Q: What does ωB97M(2)//PBE0-D3(BJ) give for the gas-phase reaction SiF(CH3)3 → Si(CH2)(CH3)2 + HF (remark: the same calculation in ωB97M-V missed its lab check on main-group barriers; the saddle lies below the separated products)?
A: The ΔH‡(298 K), single step is 341.3 kJ mol⁻¹.

Q: What does ωB97M-V//PBE0-D3(BJ) give for the gas-phase reaction MoCl4(NCMe)2 + H2 → MoHCl3(NCMe)2 + HCl (NCMe: acetonitrile) (remark: not checked against measurements; oxidative addition wasn't searched)?
A: The one-step barrier height in enthalpy at 298 K with respect to the free reactants is 132.7 kJ mol⁻¹, the ΔG^‡ at 298 K, 1 bar for one step, referenced to isolated reactants is 167 kJ mol⁻¹, the ΔG^‡ at 500 K, 1 bar for one step, referenced to isolated reactants is 192 kJ mol⁻¹ and the ΔG^‡ at 700 K, 1 bar for one step, referenced to isolated reactants is 218 kJ mol⁻¹.

Q: What does ωB97M-V//PBE0-D3(BJ) give for the gas-phase reaction SnEt4 → SnHEt3 + C2H4 (remark: not checked against measurements)?
A: The one-step activation enthalpy at 298 K is 314.1 kJ mol⁻¹, the one-step free-energy barrier, ΔG‡, at T = 298 K and p = 1 bar is 315 kJ mol⁻¹, the one-step free-energy barrier, ΔG‡, at T = 500 K and p = 1 bar is 313 kJ mol⁻¹ and the one-step free-energy barrier, ΔG‡, at T = 700 K and p = 1 bar is 311 kJ mol⁻¹.

Task: estimate the ωB97M-V//ωB97X-D3(BJ) result for the gas-phase reaction Hf(CH3O)(MeCp)2(CH3) + HOSiH2OSiH2OH → Hf(OSiH2OSiH2OH)(CH3O)(MeCp)(CH3) + MeCpH (second reactant: a molecular model of a pair of neighbouring silanols; surface modeled: silica; MeCpH: 1-methylcyclopentadiene) (remark: not checked against measurements; a proton relay through the neighboring OH wasn't searched, and can be far lower).
Answer: ΔH‡ (298 K, singlet path, vs. separated reactants) 26.7 kJ mol⁻¹

Task: estimate the CCSD(T)//PBE0-D3(BJ) result for the gas-phase reaction Zr(OMe)4 + NH3 → Zr(NH2)(OMe)3 + MeOH (remark: not checked against measurements; the saddle lies below the separated products; the barrier from the reactants' complex may be much higher).
Answer: one-step barrier height in enthalpy at 298 K with respect to the free reactants 39.7 kJ mol⁻¹

Q: What does optB88-vdW//PBE0-D3(BJ) give for the gas-phase reaction BH2Br → BBr + H2 (remark: the same calculation in ωB97M-V missed its lab check on main-group barriers)?
A: The ΔH‡(298 K), single step is 356.5 kJ mol⁻¹.

Task: estimate the ωB97M-V result for the gas-phase reaction WO2(OtBu)2 → WO2(OH)(OtBu) + Me2C=CH2 (remark: not checked against measurements).
Answer: one-step activation enthalpy at 298 K 174.8 kJ mol⁻¹, one-step free-energy barrier, ΔG‡, at T = 298 K and p = 1 bar 170 kJ mol⁻¹, one-step free-energy barrier, ΔG‡, at T = 500 K and p = 1 bar 167 kJ mol⁻¹, one-step free-energy barrier, ΔG‡, at T = 700 K and p = 1 bar 165 kJ mol⁻¹ and ΔS^‡ for one step at 298 K, 1 bar 17 J/(mol K)

Task: estimate the PBE0-D3(BJ) result for the gas-phase reaction SiH2Cl2 + NH3 → SiH2Cl(NH2) + HCl (remark: not checked against measurements; the saddle lies below the separated products; the barrier from the reactants' complex may be much higher).
Answer: one-step barrier height in enthalpy at 298 K with respect to the free reactants 27.7 kJ mol⁻¹ and ΔS‡ (298 K, 1 bar), one step, relative to separated reactants -150 J/(mol K)

Task: estimate the ωB97M(2)//PBE0-D3(BJ) result for the gas-phase reaction Ag(NEtMe) → AgH + MeN=CHMe (remark: not checked against measurements).
Answer: one-step activation enthalpy at 298 K 144.8 kJ mol⁻¹

Task: estimate the ωB97M(2)//PBE0-D3(BJ) result for the gas-phase reaction AsI3 + H2O → AsI2(OH) + HI (remark: not checked against measurements; the barrier from the reactants' complex may be much higher).
Answer: one-step barrier height in enthalpy at 298 K with respect to the free reactants 75.2 kJ mol⁻¹

Q: What does ωB97M(2)//PBE0-D3(BJ) give for the gas-phase reaction MoO2F2 + SiH4 → MoO2HF + SiH3F (remark: not checked against measurements)?
A: The one-step barrier height in enthalpy at 298 K with respect to the free reactants is 64.5 kJ mol⁻¹.

Q: What does PBE0-D3(BJ)//ωB97X-D3(BJ) give for the gas-phase ligand-exchange reaction Ga(C$_2$H$_5$)$_3$ + SiH$_2$Cl$_2$ → Ga(C$_2$H$_5$)$_2$Cl + SiH$_2$ClCH$_2$CH$_3$ (remark: not checked against measurements)?
A: The ΔH‡ (298 K, singlet path, vs. separated reactants) is 68.6 kJ mol⁻¹.

Q: What does PBE0-D3(BJ)//ωB97X-D3(BJ) give for the gas-phase reaction Si(OCH3)3(CH2CH2CH3) + HOSiH2OSiH2OH → Si(OCH3)2(CH2CH2CH3)(OSiH2OSiH2OH) + CH3OH (second reactant: a molecular model of a pair of neighbouring silanols; surface modeled: silica) (remark: not checked against measurements; a proton relay through the neighboring OH wasn't searched, and can be far lower)?
A: The ΔH‡ (298 K, singlet path, vs. separated reactants) is 47.2 kJ mol⁻¹.

Task: estimate the RPBE//PBE0-D3(BJ) result for the gas-phase reaction Al(CH3CH(CH2)CH3)2(CH2CHCH2) → AlH(CH3CH(CH2)CH3)(CH2CHCH2) + CH3C(CH2)CH3 (remark: the same calculation in ωB97M-V missed its lab check on main-group barriers; a bond opens before this saddle, over an unknown barrier).
Answer: ΔH‡(298 K), single step 89.9 kJ mol⁻¹

Task: estimate the PBE0-D3(BJ)//ωB97X-D3(BJ) result for the gas-phase silylation Cu(iPr-amd) + SiH4 → Cu(SiH3) + HiPr-amd (HiPr-amd: N,N'-diisopropylacetamidine, iPr-amd: N,N'-diisopropylacetamidinate) (remark: not checked against measurements; the saddle lies below the separated products).
Answer: ΔH‡ (298 K, singlet path, vs. separated reactants) -30.4 kJ mol⁻¹

Q: What does CCSD(T)//ωB97X-D3(BJ) give for the gas-phase silylation AlCl3 + SiH2Cl2 → Al(SiHCl2)Cl2 + HCl (remark: not checked against measurements)?
A: The ΔH‡ (298 K, singlet path, vs. separated reactants) is 176.6 kJ mol⁻¹.

Q: What does ωB97M(2)//PBE0-D3(BJ) give for the gas-phase reaction Rh(acac)(C2H4)2 + H2 → RhH(C2H4)2 + Hacac (acac: acetylacetonato) (remark: not checked against measurements; the saddle lies below the separated products; oxidative addition wasn't searched)?
A: The one-step barrier height in enthalpy at 298 K with respect to the free reactants is 126.9 kJ mol⁻¹.

Q: What does PW6B95-D3(BJ)//ωB97X-D3(BJ) give for the gas-phase addition WO2Cl2 + H2 → W(OH)2Cl2 (remark: not checked against measurements; strong spin-orbit coupling is left out)?
A: The ΔH‡ (298 K, singlet path, vs. separated reactants) is 243.5 kJ mol⁻¹.

Q: What does optB88-vdW//PBE0-D3(BJ) give for the gas-phase reaction Al(CH3)3 → Al(CH2)(CH3) + CH4 (remark: the same calculation in ωB97M-V missed its lab check on main-group barriers)?
A: The ΔH‡(298 K), single step is 291.7 kJ mol⁻¹.

Task: estimate the r2SCAN-D4//PBE0-D3(BJ) result for the gas-phase reaction MoF6 + SiH4 → MoHF5 + SiH3F (remark: not checked against measurements).
Answer: one-step barrier height in enthalpy at 298 K with respect to the free reactants 87.4 kJ mol⁻¹

Q: What does ωB97M-V//PBE0-D3(BJ) give for the gas-phase reaction HfCl3(OMe) → HfHCl3 + HCHO (remark: not checked against measurements; the saddle lies below the separated products)?
A: The one-step activation enthalpy at 298 K is 247.6 kJ mol⁻¹, the one-step free-energy barrier, ΔG‡, at T = 298 K and p = 1 bar is 247 kJ mol⁻¹, the one-step free-energy barrier, ΔG‡, at T = 500 K and p = 1 bar is 245 kJ mol⁻¹ and the one-step free-energy barrier, ΔG‡, at T = 700 K and p = 1 bar is 242 kJ mol⁻¹.

Task: estimate the PBE0-D3(BJ)//ωB97X-D3(BJ) result for the protolytic cleavage of a ligand from TiF$_4$ by (CH$_3$)$_3$CNH$_2$ yielding Ti((CH$_3$)$_3$CNH)F$_3$ and HF in the gas phase (remark: the same calculation in ωB97M-V missed its lab check on activation energies; the saddle lies below the separated products).
Answer: ΔH‡ (298 K, singlet path, vs. separated reactants) 55.6 kJ mol⁻¹

Q: What does PBE0-D3(BJ)//ωB97X-D3(BJ) give for the gas-phase reaction between PtCl2(CO)2 and SiCl3 yielding PtCl(CO)2 and SiCl4 by abstraction (remark: the same calculation in ωB97M-V missed its lab check on activation energies; strong spin-orbit coupling is left out)?
A: The ΔH‡(298 K) relative to separated reactants on the doublet surface is -39.2 kJ mol⁻¹.

Task: estimate the ωB97M-V//PBE0-D3(BJ) result for the gas-phase reaction SeH(SMe) → Se + MeSH (remark: not checked against measurements; the saddle lies below the separated products; the products need a change of spin).
Answer: one-step activation enthalpy at 298 K 145.6 kJ mol⁻¹, one-step free-energy barrier, ΔG‡, at T = 298 K and p = 1 bar 147 kJ mol⁻¹, one-step free-energy barrier, ΔG‡, at T = 500 K and p = 1 bar 148 kJ mol⁻¹ and one-step free-energy barrier, ΔG‡, at T = 700 K and p = 1 bar 150 kJ mol⁻¹

Task: estimate the CCSD(T)//PBE0-D3(BJ) result for the gas-phase reaction Ga(iPr)3 → GaH(iPr)2 + propene (remark: the same calculation in ωB97M-V missed its lab check).
Answer: one-step activation enthalpy at 298 K 134.4 kJ mol⁻¹

Task: estimate the PBE0-D3(BJ) result for the gas-phase reaction BH2I → BH + HI (remark: not checked against measurements; the saddle lies below the separated products).
Answer: one-step activation enthalpy at 298 K 415.1 kJ mol⁻¹ and ΔS^‡ for one step at 298 K, 1 bar 28 J/(mol K)

Task: estimate the ωB97M(2)//PBE0-D3(BJ) result for the gas-phase reaction GeH3(OiPr) → GeH2 + iPrOH (remark: not checked against measurements).
Answer: one-step activation enthalpy at 298 K 234.7 kJ mol⁻¹

Task: estimate the ωB97M-V//PBE0-D3(BJ) result for the gas-phase reaction SiMe2(OMe)2 + NH3 → SiMe(NH2)(OMe)2 + CH4 (remark: not checked against measurements; the barrier from the reactants' complex may be much higher).
Answer: one-step barrier height in enthalpy at 298 K with respect to the free reactants 200.5 kJ mol⁻¹, ΔG^‡ at 298 K, 1 bar for one step, referenced to isolated reactants 248 kJ mol⁻¹, ΔG^‡ at 500 K, 1 bar for one step, referenced to isolated reactants 279 kJ mol⁻¹ and ΔG^‡ at 700 K, 1 bar for one step, referenced to isolated reactants 309 kJ mol⁻¹

Task: estimate the ωB97M(2)//PBE0-D3(BJ) result for the gas-phase reaction Hdmap → CH3N(CH3)CH2CHCH2 + H2O (Hdmap: 1-dimethylamino-2-propanol) (remark: the same calculation in ωB97M-V missed its lab check on main-group barriers).
Answer: ΔH‡(298 K), single step 275.4 kJ mol⁻¹

Q: What does r2SCAN-D4//PBE0-D3(BJ) give for the gas-phase reaction Mo(NEtMe)4 → Mo(NHMe)(NEtMe)3 + C2H4 (remark: not checked against measurements)?
A: The one-step activation enthalpy at 298 K is 264.8 kJ mol⁻¹.

Q: What does PBE0-D3(BJ)//ωB97X-D3(BJ) give for the gas-phase reaction MoO2Br2 + Si(OH)(OSiH3)3 → MoO2(OH)Br + SiBr(OSiH3)3 (second reactant: a molecular model of a lone silanol; surface modeled: silica) (remark: not checked against measurements)?
A: The ΔH‡ (298 K, singlet path, vs. separated reactants) is 74.2 kJ mol⁻¹.

Task: estimate the RPBE//PBE0-D3(BJ) result for the gas-phase reaction Si(CH3)3(N(CH3)2) → SiH(CH3)3 + CH3NCH2 (remark: the same calculation in ωB97M-V missed its lab check on main-group barriers).
Answer: ΔH‡(298 K), single step 307.3 kJ mol⁻¹